| compound | space group | lab value | functional | result |
|---|---|---|---|---|
| γ-In₂Se₃ | P6₁ | In2Se3 (SOL-A): formation enthalpy -78 kcal/mol (298 K) | HSE06+D3 | formation energy -0.6 eV per atom |
| Ti2TaCN2 | Immm | - | r2SCAN | modulus of rigidity 199 GPa; Young's modulus E 490 GPa |